DFT results

r²SCAN+rVV10 predicts that an atomically thin sheet of 4H-tin disulfide (space group #186) (1L) (remark: doubtful: it includes the strain energy of another functional's geometry) has a formation energy from the elements of -0.52 eV/atom. SevenNet-l3i5 (machine-learned potential) predicts that Na3TaSb2O9 (space group P-3m1) has a formation energy from the elements of -1.89 eV/atom. GGA-PBE gives TiSiC2 (space group #156) a formation energy from the elements of -0.18 eV/atom. MACE-MPA-0 (machine-learned potential) gives Nb2Se8I (space group I422) a formation energy from the elements of -0.59 eV/atom. r2SCAN meta-GGA predicts that CuHfZr (space group #12) (remark: doubtful: it includes the strain energy of another functional's geometry) has a formation energy from the elements of -0.07 eV/atom. DFT-LDA predicts that YScAl2O6 (space group #146) has a formation energy from the elements of -3.55 eV/atom. DFT-LDA predicts that ordered InTe0.5Se0.5 (space group #160) has a formation energy from the elements of -0.39 eV/atom. SevenNet-l3i5 (machine-learned potential) gives ordered K2Hf0.5Zr0.5F6 (space group #5) a formation energy from the elements of -3.46 eV/atom. PET-MAD-S 1.6 (machine-learned potential) predicts that K3AuSi4 (space group #59) has a formation energy from the elements of -0.19 eV/atom. AM05 predicts that ordered W0.5Mo0.5Sb (space group #187) (remark: doubtful: it includes the strain energy of another functional's geometry) has a formation energy from the elements of 0.45 eV/atom. PET-MAD-S 1.6 (machine-learned potential) predicts that ordered Ta0.75Nb0.25SiC2 (space group #156) has a formation energy from the elements of -0.12 eV/atom. GGA-PBEsol gives Li2AgCd (space group #216) a formation energy from the elements of -0.23 eV/atom. GGA-PBE gives SnGe (space group P-3m1) a formation energy from the elements of 0.13 eV/atom. BLYP predicts that CuAgCr2Ti2S8 (space group Imm2) (remark: doubtful: it includes the strain energy of another functional's geometry) has a formation energy from the elements of -0.90 eV/atom. PW91 predicts that Ta2S5 (space group #59) (remark: doubtful: it includes the strain energy of another functional's geometry) has a formation energy from the elements of -0.75 eV/atom. SCAN gives Li2CdCl4 (space group #227) (remark: doubtful: it includes the strain energy of another functional's geometry) a formation energy from the elements of -1.76 eV/atom. r2SCAN meta-GGA gives ordered Ge0.5Si0.5O2 (space group #109) a formation energy from the elements of -2.36 eV/atom. PW91 predicts that ordered Mg0.5Zn0.5SiO3 (space group #146) (remark: doubtful: it includes the strain energy of another functional's geometry) has a formation energy from the elements of -2.43 eV/atom. GGA-PBEsol predicts that GeSi2N4 (space group #11) (remark: doubtful: it includes the strain energy of another functional's geometry) has a formation energy from the elements of -0.82 eV/atom. GGA-PBEsol predicts that hafnium germanate (space group #14) has a formation energy from the elements of -2.64 eV/atom. r2SCAN meta-GGA predicts that ordered Ge0.75Si0.25O2 (space group #47) (remark: doubtful: it includes the strain energy of another functional's geometry) has a formation energy from the elements of -2.09 eV/atom. GGA-PBE predicts that Cs2Li2SiO4 (space group P-1) has a formation energy from the elements of -2.19 eV/atom. WC gives rock-salt niobium carbide (remark: doubtful: it includes the strain energy of another functional's geometry) a formation energy from the elements of -0.64 eV/atom. Experimentally, it has a formation enthalpy of -139.8 kJ/mol (fcc, 298 K). DFT-LDA predicts that HfZrAl (space group Ima2) has a formation energy from the elements of -0.28 eV/atom.